Simulation summary

* monoclinic HfO2 (P21/c), Ni on Hf's site, charge 0, spin 1, about C1 symmetry, nucleus: Ni with 6 O at 1.86 to 2.18 Å, part of the defect and with the most spin: DD-PBE0 on HSE06 geometries (remark: transition-metal guests' couplings missed their lab check; the ground state is unsure; much of the isotropic part may be the PAW potential's error; the orbital term is left out, and may be large) ⁶¹Ni isotropic hyperfine coupling constant a_iso 22.6 MHz
* 4H-SiC, Ni substituting for Si (Ni_Si), 4H polytype, charge +1, spin 1/2, on the hexagonal site of Si, about Cs symmetry, nucleus: Ni with 4 C at 1.92 to 1.94 Å, part of the defect and with the most spin: r2SCAN on HSE06 geometries (remark: transition-metal guests' couplings missed their lab check; much of the isotropic part may be the PAW potential's error; the orbital term is left out, and may be large) ⁶¹Ni isotropic hyperfine coupling constant a_iso 30.6 MHz
* wurtzite GaN, Ni substituting for Ga (Ni_Ga), charge 0, spin 3/2, about C3v symmetry, nucleus: Ni with 4 N at 1.94 to 1.95 Å, part of the defect and with the most spin: r2SCAN on HSE06 geometries (remark: transition-metal guests' couplings missed their lab check; much of the isotropic part may be the PAW potential's error; the orbital term is left out, and may be large) ⁶¹Ni isotropic hyperfine coupling constant a_iso 50.8 MHz